| Crystal | System | Method | max. bond angle Cl-Ga-N [°] | Smallest Cl–Ga–O bond angle [°] | max. bond angle Cl-Ga-O [°] | ∠N–Ga–O [°] |
|---|---|---|---|---|---|---|
| gaseous GaCl2(dmae)⁺ | doublet, cation of: dichloro(2-dimethylaminoethoxo)gallium | ωB97X-D3(BJ) | 113 | 100 | 109 | 84 |